Calculated properties

We ran DFT-PBEsol on orthorhombic ordered CsZn3.5Cd0.5PAs2 (Fmm2, No. 42) and found that its formation energy is -0.3 eV atom⁻¹. We ran r2SCAN+D3(BJ) on trigonal I2Mg2Se (P-3m1, No. 164) and found that its a is 4.010 Å, its c is 10.11 Å, its ρ is 4.500 g/cm^3, its mean nearest-neighbor separation is 2.820 Å and its average nearest-neighbor distance around I (CN = 3) is 2.879 Å. When the (110) surface of VPd2Cu (P4/mmm) (3.8 Å film) is calculated with DFT-r2SCAN, the calculated band-gap energy is 0.0 eV. When Te substituting for Se in Hf2PtS5Se (P3m1) (1 in 4) is calculated with RS-DDH, the calculated maximum bandgap in the neighbourhood of the Fermi energy is 0.570 eV and the calculated highest occupied to lowest unoccupied eigenvalue gap is 0.570 eV. When the (11-20) surface of TiRu3Al2 (P-3m1) (8.5 Å film) is calculated with DFT-PBEsol, the surface energy γ is 2.6 J m⁻². When tetragonal MgRbSb (100) (P4/nmm, No. 129) (21.8 Å thick) is calculated with DFT-HSE06, the ionization potential (IP) is 3.7 eV. We ran DFT-HSE06 on tetragonal K2NaO4Sb (100) (I-4, No. 82) (15.3 Å thick) (remark: doubtful: it includes the strain energy of another functional's geometry) and found that its surface energy γ is 0.3 J m⁻². When H-phase AlCTi2 is calculated with DFT-r2SCAN, the a is 3.056 Å, the c is 13.73 Å, the ρ is 4.029 g/cm^3, the mean nearest-neighbor separation is 2.300 Å and the average nearest-neighbor distance around C (CN = 6) is 2.105 Å. Experimentally, AlCTi2 (P63/mmc) has a = 3.06, c = 13.62 Å (H phase, Cr2AlC type) and a density of 4.1 g/cm³ (211 MAX phase). When tetragonal AsNb2Ti (100) (I-4, No. 82) (10.2 Å thick) is calculated with DFT-HSE06, the vacuum work function is 3.8 eV. We ran DFT-PBEsol on Pb substituting for Tl in Tl2ReCl6 (Fm-3m) (1 in 8) (remark: not the ground state; doubtful: the cell's symmetry or starting geometry may have kept it from a lower structure) and found that its energy of substitution is 0.6 eV. We ran rev-vdW-DF2 on rhombohedral C4MoTi3 (R-3m, No. 166) and found that its calculated band-gap energy is 0.0 eV. When monoclinic Rb2Te5 (001) (C2/m, No. 12) (5.1 Å thick) is calculated with vdW-DF2, the ionization potential (IP) is 3.7 eV. We ran WC on the (11-20) surface of In2TeSe (R-3m) (8.5 Å film) and found that its density of states N(E) averaged over approximately E_F ± 0.2 eV is 0.189 states/eV per atom. We ran LAK on hexagonal AsC2SbZr4 (P-6m2, No. 187) and found that its density of states N(E) averaged over approximately E_F ± 0.4 eV is 0.432 states/eV per atom. When Fe2Co2Ni (R3m) is calculated with EAM (force field) (remark: without LO-TO splitting), the highest optical phonon frequency at Γ is 288 cm-1. When monoclinic Fe13Si2 (C2/m, No. 12) is calculated with HSEsol, the calculated band-gap energy is 0.0 eV.